Calculated properties

formula  symmetry  method  enthalpy of formation [eV atom⁻¹]
MnN2Se2  C2/m  r2SCAN+rVV10  -0.41